DFT results

amorphous In-Ga-Zn-O (In:Ga:Zn = 1:3:6), H on metal at an O vacancy holding one H (charge -1; with two electrons trapped on metals) by LAK on r²SCAN geometries (remark: such values missed their lab check, which had only other elements; a learned potential made the glass; some sites may ionize in a larger cell; some sites aren't minima in HSE06; some sites include a lasting rearrangement of the glass; most sites are probably less stable than at charge +1) => size of the quadrupole coupling C_Q of ²H, mean over the 6 sites where it's bonded to 1 In and 1 Zn 0.067 MHz, ²H quadrupole coupling constant magnitude C_Q averaged over the 11 sites where the ²H bonds to 2 Zn 0.063 MHz
tetragonal strontium titanate, Zn-for-Ti substitution, -1 charge state, S = 1/2, symmetry close to C1 by r²SCAN on HSE06 geometries (remark: this charge is never the stable one; some of the distortion may be the host's own) => combined contribution of all oxygen atoms to the net spin magnetisation 1.02 electrons, combined contribution of all strontium atoms to the net spin magnetisation -0.01 electrons, combined contribution of all titanium atoms to the net spin magnetisation -0.04 electrons, combined contribution of all zinc atoms to the net spin magnetisation 0.03 electrons
4H-silicon carbide (P6_3mc, No. 186), Cl-for-C substitution adjacent to a C-on-Si antisite, 4H polytype, charge +2, spin 1/2, on the hexagonal site of Si and the quasi-cubic site of C, about Cs symmetry, nucleus: C with 4 Si at 1.88 to 1.89 Å, 4.35 Å from the atom with the most spin, mean of 2 alike by HSE => isotropic HFCC for ¹³C 21.8 MHz, b(¹³C) (where A∥ = a + 2b) 1.53 MHz, Voronoi atomic spin population ρ 0.017 electrons, atomic s spin population ρs (PAW sphere) 0.004 electrons, p-orbital spin population in the atom's PAW sphere 0.008 electrons
aqueous conversion of [Ga(C5H8NO2)(H2O)4]²⁺ (octahedral, singlet, ligand bound by 1 amine N and 1 carboxyl O) to [Ga(C5H9NO2)(OH)(H2O)3]²⁺ (trigonal bipyramidal, singlet, ligand bound by 1 carboxyl O, protonated at amine N), balanced by liquid water; ligand, in any protonation state: L-prolinate by r²SCAN-D4/SMD//B3LYP-D4 with no outer waters (remark: not checked against measurements) => ΔG⦵ at 25 °C 9.7 kJ/mol
isolated Al adatom on F-passivated Si(111) with one F per top-layer Si atom by r²SCAN+rVV10 (remark: may depend on the cell and k-mesh; an idealized termination) => shortest interatomic distance to F at the equilibrium adsorption site (lowest in energy) 2.05 Å, elevation above the unadsorbed surface's outermost atom at the energetically lowest site 1.28 Å, adatom spin moment magnitude (Hirshfeld) at the preferred adsorption site 0.00 Bohr magnetons
hydroxylated α-cristobalite SiO2(101) with 4.9 single silanols per nm², reaction O-Ni(acac)* + H2S → O-Ni(SH)* + Hacac (co-reactant's ligand exchange; following O-H* + Ni(acac)2 → O-Ni(acac)* + Hacac; the grafted Ni is bonded to one O and one OH of the surface), surface cell area 1.63 nm² by transition-state theory on r²SCAN+rVV10 (remark: this method missed its lab check on barriers; the products lie above the transition state) => log10(rate/s⁻¹) per free site from the gas at 1 Torr, 100 °C 4.4, log10(rate/s⁻¹) per free site from the gas at 1 Torr, 200 °C 3.9, log10(rate/s⁻¹) per free site from the gas at 1 Torr, 300 °C 3.5, log10(rate/s⁻¹) per free site from the gas at 1 Torr, 400 °C 3.3, log10 of the rate constant in s⁻¹ from the adsorbed state at 100 °C 7.9, log10 of the rate constant in s⁻¹ from the adsorbed state at 200 °C 8.9
monoclinic hafnium oxide, Li interstitial adjacent to a Si-for-Hf substitution, 0 charge state, S = 1/2, symmetry close to C1 by r²SCAN on HSE06 geometries (remark: this charge is never the stable one) => combined contribution of all hafnium atoms to the net spin magnetisation 0.04 electrons, combined contribution of all lithium atoms to the net spin magnetisation 0.12 electrons, combined contribution of all oxygen atoms to the net spin magnetisation 0.31 electrons, combined contribution of all silicon atoms to the net spin magnetisation 0.53 electrons
Ni (nickel) (Fm-3m, No. 225), freestanding nanowire (growth direction [100], diameter 0.59 nm), 9-atom repeat unit by GGA-PBEsol => average relaxation-induced bond strain with respect to the ideal as-cut geometry -2.6 %, max. NW cross-sectional width (nucleus to nucleus) 4.6 Å